Simulation summary

* bare GaAs(111)A(2×2) slab, neutral Te atom on As's site, periodic surface cell, 1.66 nm²: r²SCAN+rVV10 (remark: this method missed its lab check; may include the trapping of the dopant's carrier) E_seg (layer 6 → layer 2, fourfold site), negative if favorable -0.31 eV, ΔE_seg from atomic layer 6 to a threefold site of atomic layer 2 (top layer = 1), negative if favourable -0.47 eV, E_seg, 6th → 4th layer (negative if favorable) -0.19 eV